DFT results

With rev-vdW-DF2//r2SCAN+rVV10, we obtain for the reaction O-SiHCl2* + H2O → O-SiHCl(OH)* + HCl (co-reactant's ligand exchange; following O-H* + SiHCl3 → O-SiHCl2* + HCl; the grafted Si is bonded to one O of the surface) on α-cristobalite SiO2(101) with 4.9 single Si-OH groups per nm² (1.63 nm² cell) (remark: not checked against measurements) an adsorption energy before reaction, E(adsorbed) − E(separated) of -0.63 eV, an energy of the separated products relative to the separated reactants of -0.36 eV, a reaction energy from separated reactants to adsorbed products, before desorption of -0.69 eV and a desorption energy of the gaseous product of 0.33 eV. With RPBE//r2SCAN+rVV10, we obtain for the reaction Ge2H6(g) + H* → GeH3* + GeH4(g) (exchange with a surface group; the molecule's Ge atom gives one of its own H atoms to the leaving group, and takes the surface's) at a surface Si atom on Si(001)-2x1:H (2.36 nm² cell) (remark: not checked against measurements) an adsorption energy before reaction, E(adsorbed) − E(separated) of 0.38 eV, an energy of the separated products relative to the separated reactants of 0.03 eV, a reaction energy from separated reactants to adsorbed products, before desorption of 0.16 eV and a desorption energy of the gaseous product of -0.12 eV.